Calculated properties

We ran LAK on r2SCAN geometries on an O atom (bonded to 2 Ga and 1 Zn; 3.47 Å from the defect) at interstitial H (charge +1; as a hydroxyl; nearest metals Ga at 2.4 Å, Zn at 2.4 Å, Ga at 2.6 Å, Ga at 3.1 Å and Ga at 3.3 Å) in amorphous oxide of Ga and Zn in the atomic ratio 2:1 (remark: such values missed their lab check; a learned potential made the glass) and found that its quadrupole coupling C_Q of ¹⁷O is 4.56 MHz.
When gaseous Zr(MeCp)2Me(OMe) (name: methoxo(methyl)bis(methylcyclopentadienyl)zirconium) is calculated with G0W0@ωB97X-D3(BJ)//ωB97X-D3(BJ) (remark: not checked against measurements), the binding energy of occupied level 7 (counted from the highest, with levels of like energy grouped) is 12.3 eV, the binding energy of occupied level 8 (counted from the highest, with levels of like energy grouped) is 12.5 eV, the binding energy of occupied level 9 (counted from the highest, with levels of like energy grouped) is 12.7 eV, the binding energy of occupied level 10 (counted from the highest, with levels of like energy grouped) is 13.3 eV, the binding energy of occupied level 11 (counted from the highest, with levels of like energy grouped) is 13.6 eV and the binding energy of occupied level 12 (counted from the highest, with levels of like energy grouped) is 14.3 eV.
When the reaction CH3CHNCH3* → CH3CNCH3* + H* on Co/Si-terminated CoSi2(110) is calculated with rev-vdW-DF2, the C-H distance in the transition state (breaking bond) is 1.50 Å, the magnitude of the transition state's imaginary frequency (rigid slab) is 671 cm-1, the net Bader charge on the adsorbate in the transition state is -1.19 e and the zero-point correction to the forward barrier is -0.16 eV.
We ran DFT-r2SCAN on α-Ga2O3 (R-3c) with Nb on 6.25% of the Ga sites (2.6×10²¹ cm⁻³) (periodic array of neutral dopants, at the undoped r2SCAN lattice) (remark: not checked against measurements) and found that its mean linear lattice strain if the cell were freed is 0.717 %, its lattice strain along c if the cell were freed is 0.732 %, its lattice strain perpendicular to c if the cell were freed is 0.710 %, its linear lattice strain per dopant density is 2.77 Å³ and its calculated change in the band gap from the dopants' lattice strain alone is -0.241 eV.
When the dissociation step O$_2$(a) → 2 O(a) over Rh(211) with a Cp ligand density of 1.7 nm⁻² (slab cell with a surface area of 1.78 nm²) is calculated with optB88-vdW//rev-vdW-DF2 (remark: the same calculation in rev-vdW-DF2 missed its lab check on clean surfaces' barriers; it may split as it lands; the search may have missed a lower arrangement of the layer), the activation barrier from the adsorbed reactant is 0.17 eV.
When the second intermediate in the aqueous cleavage of the Si-O bond of Si-OH at a corner of the cube Si8O12, whose other corners bear H (a cluster model of SiO2) by HF (3 further explicit waters, etchant at 1 mol/L, associative path; at this point: adduct) is calculated with B3LYP-D4/C-PCM, the Si-O distance (bond to the leaving group) is 1.967 Å, the Si-F distance (new bond) is 1.627 Å and the angle between the new bond and the bond to the leaving group is 82 degrees.
When a Ga dangling bond with two As and one O back-bond near the Al$_2$O$_3$/cation-terminated In$_{0.5}$Ga$_{0.5}$As(001) interface (0.5 Å into the In0.5Ga0.5As from interface 1, the upper cation-terminated (001) face of In0.5Ga0.5As against Al2O3, total charge 0, reaction: Ga-H + HF → Ga-F + H2) is calculated with HSE06 + transition-state theory with a kT/h prefactor (remark: one path at one site in one model; not checked against measurements), the log10 of the zero-point-corrected forward rate per second (at 125 °C) is 7.7, the log10 of the zero-point-corrected forward rate per second (at 400 °C) is 10.0, the log10 of the zero-point-corrected reverse rate per second (at 125 °C) is 0.2 and the log10 of the zero-point-corrected reverse rate per second (at 400 °C) is 5.6.
We ran r2SCAN on HSE06 geometries on the Y$_\text{Al}$-Vac$_\text{Al}$ complex in 2H-aluminum nitride (charge 0, spin 3/2, about Cs symmetry, nucleus: N with 2 Al at 1.82 Å and 1 Y at 2.16 Å, 3.29 Å from the atom with the most spin) and found that its quadrupole coupling eQVzz/h of ¹⁴N is 5.91 MHz and its net spin on the atom (in its Voronoi cell) is 0.743 electrons.
When an F atom (in CF; bonded to C) of reacted CF2 (split into CF (on O and Zr) and F (on Zr)) on bare monoclinic ZrO2(-111) (coverage 0.75 per nm²) is calculated with PBEsol ΔSCF on r2SCAN+rVV10 geometries (remark: its lab check passed, but had no case like this; other products may be lower), the core-level F 1s binding energy (from the vacuum level of the adsorbate-free surface, calibrated to one measured line) is 692.00 eV.
We ran TASK on H at an O vacancy near the interface of a HfO$_2$/SiO$_2$ stack on Si(001) (0.1 Å into amorphous SiO$_2$ from interface 1, the upper Si(001) face against SiO$_2$) (remark: one site in one model; the same calculation in HSE06 missed its lab check) and found that its transition level above valence band of Si (+1/-1) is 0.62 eV.
We ran optB86b-vdW on r2SCAN geometries on Si diffusing by the vacancy mechanism in hafnium carbide (Fm-3m, cubic) (substitutional on the Hf site, paired with V_Hf) (remark: not checked against measurements; a lower path may be missing; activation energies built on it missed their lab check) and found that its migration barrier (in all three dimensions) is 3.91 eV and its top of the highest hop in which the guest moves (above the lowest guest-vacancy pair) is 1.74 eV.
We ran r2SCAN+rVV10//rev-vdW-DF2 on Al(CH$_2$CHCH$_2$)Cl$_2$/NiAl(100) (Al-terminated) (remark: the same calculation in rev-vdW-DF2 missed its lab check on binding energies) and found that its harmonic free energy of adsorption at 10 Pa (200 °C) is -2.09 eV, its harmonic free energy of adsorption at 10 Pa (300 °C) is -1.77 eV and its harmonic free energy of adsorption at 10 Pa (400 °C) is -1.46 eV.
When the reaction Ta-N + HCl → Ta-Cl + H-N of one molecule with one Ta-N bond in Ta$_3$N$_5$ in the amorphous state (at one 1.94 Å Ta–N bond chosen for a low-energy product, with the attacked Ta bonded to 5 N and the leaving N bonded to 3 Ta at 100° and 102° to the bond, in the product) is calculated with r2SCAN+rVV10 (remark: a learned potential made the glass; other bonds change too; the molecule falls apart with no barrier; the attacked bond doesn't fully break), the distance from the attacked Ta to the leaving N is 2.05 Å, the distance from the attacked Ta to the molecule's Cl is 3.06 Å, the distance from the molecule's Cl to the transferred H is 2.98 Å and the distance from the leaving N to the transferred H is 1.02 Å.
We ran r2SCAN+rVV10 on the reaction Si-Si + HCl → Si-Cl + H-Si of one molecule with one Si-Si bond in hydrogenated amorphous silicon, with 10% H (modelled as H12Si108) (at one 2.29 Å bond picked as typical, with the attacked Si bonded to 1 H and 3 Si, and the leaving Si to 4 Si at angles of 103°, 113° and 123° to the bond) (remark: this method missed its lab check on reaction energies; a learned potential made the glass; other bonds change too; some cells of the glass have a lower form; the attacked bond doesn't fully break) and found that its reaction energy (from the free gas and the empty glass, negative if favourable) is 0.71 eV.
When the Al(CH$_3$)$_3$* → Al(CH$_3$)$_2$* + CH$_3$* elementary step on ruthenium (0001) with 2.5 acac ligands per square nanometre (1.59 nm² cell, acac: acetylacetonate) is calculated with harmonic transition-state theory on rev-vdW-DF2 (remark: this method missed its lab check on clean surfaces' barriers; the barrier may be too low, as DFT didn't follow the whole path; any barrier to entering the layer is left out; the saddle is mainly another motion than the bond's breaking; may be too fast, as any rise to the separated fragments isn't counted), the log10 of the reaction probability per collision from the gas (300 °C, if the layer doesn't block it) is -0.2.
When La on Zr's site next to W on Hf's site in HfZrO4 (Pc) (polar orthorhombic phase, Hf and Zr in alternate (001) planes, charge -1, spin 1, about C1 symmetry, nucleus: Hf with 7 O at 2.05 to 2.24 Å, 3.5 Å from the atom with the most spin) is calculated with DFT-HSE06, the net spin on the atom (in its Voronoi cell) is 0.003 electrons and the net d spin on the atom (in its PAW sphere) is 0.002 electrons.
When H$_2$ adsorbed on Mo(321) already carrying 3.6 N(CH$_3$)$_2$ adsorbates per square nanometre (slab cell with a surface area of 1.11 nm²) is calculated with rev-vdW-DF2 (remark: this method missed its lab check on clean surfaces; an adsorbed state may be short-lived; it may split as it lands), the adsorption energy (negative if bound) is -0.33 eV and the change in adsorption energy from the clean surface (positive if weaker) is 0.12 eV.
When the band of the O-H stretch of weakly hydrogen-bonded OH bonded to La and Si (mixed with the O-H stretch of weakly hydrogen-bonded OH bonded to Si; one mode per cell) at the reacting site after the step La-O-H* + Hf(NMe2)4 → La-O-Hf(NMe2)3* + HNMe2 (earlier: LaCp3 binds at O-H and loses Cp as CpH, then H2O replaces the grafted group's Cp with OH, releasing CpH (twice)) on SiO$_2$(101) (α-cristobalite, 4.9 single silanols/nm²) (1.6 nm² per periodic cell) is calculated with r2SCAN+rVV10 (remark: other bonds also changed, which the equation doesn't show; the product may have lower forms), the mean length of the stretching bonds is 0.970 Å, the Cartesian force constant between the bond's two atoms (along the bond) is 46.7 eV/Å², the share of the named motion in the band is 79 % and the hydrogen-bond length from H to O is 2.43 Å.
We ran ωB97M-V/SMD//B3LYP-D4 on HF attack on a GeH$_2$(SiH$_3$)-SiH$_3$ cluster representing SiGe with Ge–Si bond rupture in aqueous medium (1 extra explicit H2O, etchant concentration 1 mol/L, direct, adduct-free) (remark: this method missed its lab check) and found that its electronic energy of the reactant complex relative to the separated reactants is -11.9 kJ/mol, its electronic energy of the first transition state relative to the separated reactants (Ge-F forms, Ge-Si breaks and H transfer) is 200.2 kJ/mol, its electronic energy of the intermediate relative to the separated reactants (with the bond broken and a new group on the center) is 182.5 kJ/mol, its electronic energy of the second transition state relative to the separated reactants (H transfer) is 190.8 kJ/mol and its electronic energy of the product complex relative to the separated reactants is -21.4 kJ/mol.
When a single interstitial Ni atom in a-Y$_2$Si$_2$O$_7$ (q = +3, E$_F$ = E$_g$/2 above the VBM, average of the lowest-energy sites of all cells) is calculated with r2SCAN+rVV10 on r2SCAN geometries (remark: not checked against measurements; a learned potential made the glass), the solution energy (against bulk Ni) is 3.51 eV and the solution energy (against a free Ni atom) is -1.34 eV.
We ran ωB97X-D3(BJ) on the gas-phase protolysis Ir(acac)(CO)2 + (CH3)2NNH2 → Ir(CH3N(CH3)NH)(CO)2 + Hacac (Hacac: acetylacetone (enol), acac: acetylacetonate) and found that its Ir-N distance (new bond in the first product) is 2.04 Å, its Ir-N Mayer bond order (new bond in the first product) is 1.22, its Hirshfeld charge on the Ir in the first product is 0.01 e, its H-O distance (new bond in the second product) is 1.01 Å and its H-O Mayer bond order (new bond in the second product) is 0.86.
We ran DFT-r2SCAN on a •N=Si2 center near the interface of Si$_3$N$_4$ on Si(001) (1.6 Å into the amorphous Si3N4 from interface 2, total charge -1, reaction: N-H → bare N + H in a nearby bond) (remark: one path at one site in one model; the bonds that change differ from those named; the products have a lower arrangement; not checked against measurements) and found that its reverse barrier is 0.29 eV.
When one Zr atom on free-standing monolayer 1H-MoSe2 with a vacancy of one Mo and all its six Se neighbours is calculated with rev-vdW-DF2 on r2SCAN+rVV10 geometries (remark: not checked against measurements; the empty opening is metastable; leaving the opening costs more), the barrier to pass through the sheet from its deepest site is 0.43 eV.
We ran PBE0-D4//rev-vdW-DF2 on the sublimation 1/2 La2(C2H12B2N)6(s) → LaB6C6H36N3(g) (C2H12B2N has SMILES [BH3-][N+]([BH3-])(C)C) (molecular crystal, space group Pna21, 4 formula units per primitive cell, hypothetical packing copied from the Y analogue) (remark: the same calculation in rev-vdW-DF2 missed its lab check on differences between like compounds) and found that its static sublimation energy (no vibrations) is 113.2 kJ/mol and its sublimation enthalpy at 298 K (estimated as the static energy minus 2RT) is 108.3 kJ/mol.